Calculated properties

NbTa$_{2}$CN$_{2}$ (Pm) by r2SCAN+SOC -> cell volume per atom 11.7 Å^3/atom
MoCl$_{6}$ (molybdenum chloride) (P$\bar{3}$1m) by optB86b-vdW (remark: without LO-TO splitting) -> highest-frequency Γ mode without LO–TO splitting 376 1/cm
Rh-Cu-Sn compound Rh$_{2}$CuSn (I4/mmm) by rVV10 -> density of states within about 0.4 eV of the Fermi energy 0.481 states/eV per atom
LaAuSe$_{2}$ (lanthanum gold selenide) (Pnnm), -4.5% equibiaxial strain in (010) by r²SCAN -> theoretical bandgap energy 1.66 eV
CaMgO$_{2}$ (calcium magnesium dioxide) (Pmmn) by PET-MAD-S 1.6+D3(BJ) (machine-learned potential) -> cell volume per atom 11.4 Å^3/atom
Sc-Ag-Al compound Sc$_{4}$AgAl$_{3}$ (I4/mmm) by PET-OMat-S (machine-learned potential) (remark: doubtful: it relaxed to a cell whose proportions differ from the given one's by over 8%; without LO-TO splitting) -> highest-frequency Γ mode without LO–TO splitting 302 1/cm
HgAg$_{2}$GeSe$_{2}$Te$_{2}$ (Fmm2) by GGA-PBEsol -> compression modulus 50 GPa
TiNbO4 (I-4m2), -1% uniaxial strain along [001] by r²SCAN -> lowest zone-center optical phonon frequency (negative if imaginary) 95.92 1/cm
Sc$_{2}$SSeH$_{2}$ (P$\bar{3}$m1) by HSE -> theoretical smallest direct gap 1.762 eV
ordered Mg$_{0.25}$Hg$_{0.25}$Zn$_{0.5}$Te (I$\bar{4}$) by PET-OMat-S (machine-learned potential) (remark: without LO-TO splitting) -> highest-frequency Γ mode without LO–TO splitting 237 1/cm
B$_{4}$AlSb$_{3}$As$_{2}$ (Imm2), +1.5% [001] uniaxial strain by AM05 -> theoretical bandgap energy 0.00 eV
Be3Zn3S5Se (P3m1), +2% biaxial strain in the (0001) plane by GGA-PBEsol -> cell volume per atom 17.7 Å^3/atom
ZrSe (zirconium selenide) (P4/nmm) by DFT-LDA -> density of states within about 0.2 eV of the Fermi energy 0.662 states/eV per atom
Cs$_{4}$TlCl$_{5}$ (cesium thallium chloride) (I4) by r²SCAN -> static ε$_{r}$ 8.1
MgPt$_{2}$Si$_{2}$ (magnesium platinum silicide) (C2/m) by r2SCAN+SOC -> density of states within about 0.2 eV of the Fermi energy 0.267 states/eV per atom
TaCrSrBaO$_{6}$ (F$\bar{4}$3m), at p = 8 GPa by PBEsol+DMFT (remark: not the ground state) -> theoretical bandgap energy 2.60 eV
Rh-Pt-Cu compound Rh$_{2}$PtCu$_{3}$ (Amm2), +4.5% [100]/[010] shear strain by r²SCAN (remark: without LO-TO splitting) -> highest-frequency Γ mode without LO–TO splitting 241 1/cm
SrRu2O6 (P-31m), +1.6% biaxial strain in the (10-10) plane by HSE -> elastic strain energy 1.203 meV atom⁻¹, mean biaxial stress (tension positive) 1.764 GPa
Zn-Zr-Ti compound ZnZr$_{3}$Ti$_{2}$ (P4/mmm) by r2SCAN-L -> density of states within about 0.2 eV of the Fermi energy 1.391 states/eV per atom
Lu$_{2}$Sc$_{3}$AgSe$_{8}$ (lutetium scandium silver selenide) (R3m) by MACE-MPA-0 (machine-learned potential) -> G$_{H}$ 13.36 GPa, E$_{Hill}$ 36.98 GPa, elastic tensor component C$_{11}$ 72.22 GPa, elastic tensor component C$_{12}$ 42.32 GPa, elastic tensor component C$_{13}$ 41.42 GPa, elastic tensor component C$_{33}$ 83.06 GPa
Sr-Sn-Bi compound Sr$_{2}$SnBi$_{2}$ (Cmc2$_{1}$) by TASK -> electron effective mass m* 0.26 m_0
HfTi2 (P6/mmm) by GGA-PBEsol -> electrical resistivity at 300 K 45.0 uOhm cm
Cu$_{3}$As (copper(I) arsenide) (Pm$\bar{3}$m) by optB88-vdW -> theoretical bandgap energy 1.32 eV
TaSi2 (P4/nmm) by HSE -> theoretical bandgap energy 0.00 eV [lab value: TaSi2 (P6222): band gap 0 eV (a metal, no gap)]
ordered Sn$_{0.5}$Ge$_{0.5}$S$_{2}$ (P$\bar{4}$2c) by GGA-PBEsol (remark: doubtful) -> orientationally averaged effective hole mass (harmonic average) 7.344 m_0
Ti-Ta-Ru compound Ti$_{2}$Ta$_{2}$Ru (I4/mmm), lattice parameters set to Ti$_{2}$Mo$_{2}$Ru values by r²SCAN -> density of states within about 0.2 eV of the Fermi energy 1.039 states/eV per atom
B1 cadmium(II) selenide, +2% equibiaxial strain in (001) by optB88-vdW -> density of states within about 0.2 eV of the Fermi energy 0.344 states/eV per atom, average Fermi velocity 3.786 10⁵ m/s, elastic strain energy 6.272 meV atom⁻¹, mean biaxial stress (tension positive) 2.126 GPa
Rb$_{2}$Cs$_{2}$OAt$_{2}$ (I4/mmm) by r²SCAN -> electron effective mass m* 0.31 m_0
Pb2Sn2S3Se (R-3m), -4.5% uniaxial strain along [0001] by optPBE-vdW (remark: without LO-TO splitting) -> highest-frequency Γ mode without LO–TO splitting 225 1/cm
BaNiRhP$_{2}$ (barium nickel rhodium phosphide) (I$\bar{4}$m2) by r²SCAN (remark: without LO-TO splitting) -> highest-frequency Γ mode without LO–TO splitting 364 1/cm
MgZn$_{5}$Se$_{6}$ (magnesium zinc selenide) (Pmm2) by GGA-PBEsol (remark: without LO-TO splitting) -> highest-frequency Γ mode without LO–TO splitting 301 1/cm
InAl$_{5}$As$_{6}$ (indium aluminum arsenide) (C222) by GGA-PBEsol -> orientationally averaged effective hole mass (harmonic average) 0.258 m_0, G$_{H}$ 36.96 GPa, E$_{Hill}$ 94.15 GPa, ν$_{VRH}$ 0.274, empirically estimated Vickers hardness 5.581 GPa